DFT results

HfSiC2 (P-4m2) (+2% biaxial strain in the (001) plane) was studied in r2SCAN, where its ΔE vs. the undeformed cell equals 8.822 meV/atom and its direction-averaged in-plane stress σip (positive for tension) equals 5.286 GPa.
Within Tersoff (force field), ordered Ge0.25Si0.75 (P3m1, No. 156) (ε_biax = -3% in the (0001) plane, all other strains zero) is found to have a ΔE vs. the undeformed cell of 28.48 meV/atom and a direction-averaged in-plane stress σip (positive for tension) of -7.831 GPa.